First-principles data

1. cubic CuNbF₆ (Fm3̄m, No. 225): LDA G_VRH 7.70 GPa, modulus of elasticity (Hill average) 22.26 GPa, elastic stiffness coefficient c11 107.9 GPa, elastic stiffness coefficient c12 47.37 GPa, elastic stiffness coefficient c44 1.49 GPa
2. orthorhombic In₄GaBSb₆ (C222, No. 21): PET-OMat-S (machine-learned potential) (remark: without LO-TO splitting) maximum zone-center phonon frequency (no LO-TO splitting) 426 1/cm